We ran PBEsol on rescaled r²SCAN geometries on a freestanding 3.04 nm (110) film of NiAl (nickel monoaluminide) (space group #221) (thickness: 15 atomic layers, top-side adsorbate: ordered N at 8.6 atoms/nm², temperature: 300 K, transport direction: [11̄0]) (remark: not checked against measurements) and found that its width-normalised Sharvin conductance GSh/W is 23.9 G₀/nm, its area-specific ballistic conductance G_bal/A is 0.609 ×10¹⁵ S/m², its ratio of ballistic conductance per cross-sectional area to that of the bulk is 0.590, its conductivity relative to bulk at the same constant relaxation time is 0.417 and its fraction of the adsorbate-free film's ballistic conductance along the same lattice direction is 0.671.